| Compound | Case | Theory | Remark | Result |
|---|---|---|---|---|
| Si2N2O glass | reaction Si-N + CH3OH → Si-OCH3 + H-N of one molecule with one Si-N bond, at one 1.73 Å bond picked for a low transition state, with the attacked Si bonded to 1 O and 3 N, and the leaving N to 3 Si at angles of 93° and 156° to the bond, with the molecule beside it, before it reacts | r²SCAN+rVV10 | a learned potential made the glass; other bonds change too | distance from the attacked Si to the leaving N 1.73 Å; distance from the attacked Si to the molecule's O 4.91 Å; distance from the molecule's O to the transferred H 1.00 Å; distance from the leaving N to the transferred H 5.42 Å |
| hydrogenated amorphous silicon carbon nitride (SiCN:H) with 21 at.% H (model composition Si46N32C26H28) | reaction Si-N + H2 → Si-H + H-N of one molecule with one Si-N bond, at one 1.84 Å bond picked for a low product, with the attacked Si bonded to 1 N and 3 C, and the leaving N to 3 Si at angles of 84° and 132° to the bond, with the molecule beside it, before it reacts | r²SCAN+rVV10 | the glass is a bond-switching model | distance from the attacked Si to the leaving N 1.85 Å; distance from the attacked Si to the molecule's attacking H 4.11 Å; distance from the molecule's attacking H to the transferred H 0.75 Å; distance from the leaving N to the transferred H 3.02 Å |